| Compound | Symmetry | Functional | Remark | Result |
|---|---|---|---|---|
| Mg3Ni2CuIn3 | P-62m | r2SCAN | - | orbital-resolved DOS at EF for Ni 3d (eV⁻¹ per Ni atom) 0.34; orbital-resolved DOS at EF for Cu 3d (eV⁻¹ per Cu atom) 0.036; orbital-resolved DOS at EF for In 5s (eV⁻¹ per In atom) 0.046; orbital-resolved DOS at EF for In 5p (eV⁻¹ per In atom) 0.34 |
| NbMo2Cr | F-43m | r2SCAN | - | Mo–Mo nearest-neighbor distance 2.71 Å; Nb–Cr nearest-neighbor distance 2.71 Å; Nb–Mo nearest-neighbor distance 2.71 Å |
| MgHgTe2 | Pmn21 | r2SCAN+rVV10 | - | splitting of the top two valence bands 0.05 eV |
| CaPt2Sn2 | P4/nmm | r2SCAN | - | orbital-resolved DOS at EF for Ca 3d (eV⁻¹ per Ca atom) 0.33; orbital-resolved DOS at EF for Pt 5d (eV⁻¹ per Pt atom) 0.26; orbital-resolved DOS at EF for Sn 5s (eV⁻¹ per Sn atom) 0.042; orbital-resolved DOS at EF for Sn 5p (eV⁻¹ per Sn atom) 0.41 |
| YAgGe2 | P21/m | r2SCAN | - | average volume of yttrium atoms by Bader partitioning 16.7 Å³; average volume of silver atoms by Bader partitioning 19.4 Å³; average volume of germanium atoms by Bader partitioning 22.6 Å³ |
| CsCaMn2Br8 | P-3 | r2SCAN+U+rVV10 | - | magnetic moment at the Mn site 4.28 Bohr magnetons |
| Fe2Rh3Cu | P-3m1 | r2SCAN | - | orbital-resolved DOS at EF for Fe 3d (eV⁻¹ per Fe atom) 0.37; orbital-resolved DOS at EF for Rh 4d (eV⁻¹ per Rh atom) 0.61; orbital-resolved DOS at EF for Cu 3d (eV⁻¹ per Cu atom) 0.52 |
| Ce3Pa2PuP6 | C2/m | HSE06 | - | theoretical band gap 0.00 eV |
| Na6IrO6 | R-3 | r2SCAN | - | O quadrupolar coupling constant CQ (absolute value) 5.63 MHz; highest O NQR frequency 1.68 MHz |
| NiMn10N8 | C2/m | r2SCAN | - | ⟨q_Bader⟩(Ni) 0.57 e; ⟨q_Bader⟩(Mn) 1.19 e; ⟨q_Bader⟩(N) -1.56 e |
| CsMgVO4 | P21/m | r2SCAN | - | Cs 5p orbital occupancy per atom 6.0; cesium 5p band centre (filled states only, valence band top at zero) -6.27 eV; V 3d orbital occupancy per atom 3.0; vanadium 3d band centre (filled states only, valence band top at zero) -2.72 eV; O 2p orbital occupancy per atom 5.0; oxygen 2p band centre (filled states only, valence band top at zero) -1.68 eV |
| Pm3OSF5 | Pm | r2SCAN shifted to the HSE06 gap | - | principal refractive index at 589 nm (axis inclined 59° to c) 1.88; n (λ = 589 nm, E at 29° to a) 1.90; refractive index nb at 589 nm 1.97 |
| Sn3Te2Se | C2/c | r2SCAN+rVV10 | - | Fermi-level density of states 0.006 per eV per atom |
| LaFeWO6 | Pc | r2SCAN+U | - | stiffness matrix element C44 77.1 GPa; stiffness matrix element C55 73.5 GPa; stiffness matrix element C66 51.6 GPa; stiffness matrix element C15 -0.9 GPa; stiffness matrix element C25 1.2 GPa; stiffness matrix element C35 1.6 GPa |
| Rb3Sr2SbO6 | C2/m | r2SCAN | - | ⟨q_Bader⟩(Rb) 0.81 e; ⟨q_Bader⟩(Sr) 1.58 e; ⟨q_Bader⟩(Sb) 2.91 e; ⟨q_Bader⟩(O) -1.42 e |
| La2TiPt4Si3 | P-4m2 | r2SCAN | - | interband part of Im ε(ω) at a photon energy of 0.5 eV 60; interband part of Im ε(ω) at a photon energy of 0.75 eV 42; interband part of Im ε(ω) at a photon energy of 1 eV 26; interband part of Im ε(ω) at a photon energy of 1.25 eV 16; interband part of Im ε(ω) at a photon energy of 1.5 eV 17; interband part of Im ε(ω) at a photon energy of 2 eV 15 |
| Y6Ga2O | P21/c | r2SCAN | metallic, and in good metals electrons carry most of the heat | ratio of bulk modulus to shear modulus 1.76; compressional wave velocity 4.68 km s⁻¹; transverse sound velocity 2.66 km s⁻¹; mean sound velocity vm 2.96 km s⁻¹; Debye characteristic temperature 302 K; κ_min 0.65 W/m·K |
| Ba3TaP3O | Pnma | r2SCAN+rVV10 | - | stiffness matrix element C11 92.6 GPa; stiffness matrix element C12 26.8 GPa; stiffness matrix element C13 19.6 GPa; stiffness matrix element C22 94.0 GPa; stiffness matrix element C23 33.1 GPa; stiffness matrix element C33 72.0 GPa |
| Sr2IrZn3Ge4 | P-4m2 | r2SCAN | - | density of states at the Fermi level with spin-orbit coupling 0.44 per eV per atom |
| SrPtSb | I41md | r2SCAN+rVV10 | - | reflectivity at 450 nm 38 %; reflectivity at 550 nm 43 %; reflectivity at 633 nm 41 %; reflectivity at 650 nm 41 % |
| Ca2S | R-3m | r2SCAN+rVV10 | - | V/N 29.6 A^3/atom |
| Rh3Zn2Ge2 | R-3m | r2SCAN | - | spectral width of the hyperbolic regime 0.00 eV; mean imaginary part of the interband dielectric function from 800 to 2500 nm 22 |
| Mn2Co3Zn3 | Pmmm | r2SCAN | - | compression modulus 142 GPa |
| Ti6RuSn2 | P-62m | r2SCAN | - | average volume of titanium atoms by Bader partitioning 13.0 Å³; average volume of ruthenium atoms by Bader partitioning 25.9 Å³; average volume of tin atoms by Bader partitioning 28.5 Å³ |